First-principles data

compound & symmetry & case & theory & remark & relative energy vs. the P-421m polymorph [meV/atom] \\
\hline
tetragonal tungstic oxide & #130 & - & PET-OMat-S (machine-learned potential) & doubtful & -0.30 \\
TiVO4 & I-4m2 & started as Imm2 & PET-OMat-S (machine-learned potential) & - & 6.84 \\